AlV2O4 (Cm); r2SCAN+U (remark: not an altermagnet); spin polarisation of a current along its best direction 0.00 %; largest altermagnetic splitting 0.00 eV; mean altermagnetic splitting 0.000 eV
MgMo2O4 (Fd-3m); r2SCAN+U (remark: not an altermagnet); spin polarisation of a current along its best direction 0.00 %; largest altermagnetic splitting 0.00 eV; mean altermagnetic splitting 0.000 eV
BaGd2O4 (Pnma); r2SCAN (remark: not an altermagnet); spin polarisation of a current along its best direction 0.00 %; largest altermagnetic splitting 0.00 eV; mean altermagnetic splitting 0.000 eV
MnFe2Sb3 (P63/mcm); r2SCAN (remark: not an altermagnet); spin polarisation of a current along its best direction 0.00 %; largest altermagnetic splitting 0.00 eV; mean altermagnetic splitting 0.000 eV
Cu2PdO3 (C2/c); r2SCAN+U (remark: not an altermagnet); spin polarisation of a current along its best direction 0.00 %; largest altermagnetic splitting 0.00 eV; mean altermagnetic splitting 0.000 eV
Gd2Ni2O5 (P4/mmm); r2SCAN+U (remark: not an altermagnet); spin polarisation of a current along its best direction 0.00 %; largest altermagnetic splitting 0.00 eV; mean altermagnetic splitting 0.000 eV
LaMnSiO5 (C2/c); r2SCAN (remark: not an altermagnet); spin polarisation of a current along its best direction 0.00 %; largest altermagnetic splitting 0.00 eV; mean altermagnetic splitting 0.000 eV
MnFeF6 (P2/c); r2SCAN+U; spin polarisation of a current along its best direction 0.00 %; largest altermagnetic splitting 0.00 eV; mean altermagnetic splitting 0.000 eV; lead of the best altermagnetic order over the best other -13.8 meV per magnetic atom